DFT results

* aqueous [Ga(C2H3N3)(H2O)5]³⁺, octahedral, singlet, ligand bound by 1 ring N, protonated at ring N; ligand, in any protonation state: 1,2,4-triazole: B3LYP-D4/C-PCM with 12 explicit outer waters average distance between Ga and the coordinating ring N of the ligand 2.033 Å, average gallium–water bond length 2.009 Å, hydrogen-bond number N_HB (donor: solute, acceptor: outer waters) 11, number of H-bonds accepted from outer-shell waters 1
* aqueous species Ga(C₂H₄N₄)(OH)(H₂O)₄²⁺, octahedral, singlet, ligand bound by 1 ring N, protonated at ring N; ligand, in any protonation state: 3-amino-1,2,4-triazole: B3LYP-D4/C-PCM with 12 explicit outer waters average distance between Ga and the coordinating ring N of the ligand 2.030 Å, average Ga–O distance to the hydroxo ligands 1.914 Å, average gallium–water bond length 2.045 Å, hydrogen-bond number N_HB (donor: solute, acceptor: outer waters) 8, number of H-bonds accepted from outer-shell waters 2